interstitial C at the coincidence interface of B20 CoSi(001) with TiN(001), one solute atom per 0.77 nm², matched at 4:9 surface cells, rotated by 0°, TiN strained by -2.4% and -2.4%; r²SCAN (remark: not checked against measurements; an idealized interface, with no sites tried inside the TiN; r2SCAN probably overstates its magnetism; the host has moments that may be an artifact; the interface was relaxed in a higher electronic state); free-surface segregation energy from an interstitial site in bulk CoSi (negative if bound) (solute on the CoSi fracture surface) -2.69 eV